crystal & case & functional & remark & transition-state energy (relative to the separated reactants) [eV] \\
\hline
non-crystalline Si$_3$N$_4$ with 4.3 surface NH$_2$ and 4.3 surface NH per square nanometer & reaction [C11H19O2]* + MoCl5 → Cl* + [C11H19O2]MoCl4 at a full inhibitor layer of 2,2,6,6-tetramethyl-3,5-heptanedione (enol) (bound by Hthd + NH2* → C11H19O2* + NH3; 1.7 per nm²), 1.16 nm² cell & optB88-vdW//r²SCAN+rVV10 & not checked against measurements; a structure isn't fully relaxed; from a constrained structure, not a true saddle; its edge-sharing tetrahedra may be unusually reactive; one patch of a glass that a learned potential made; the slab has a lower form & 4.35 \\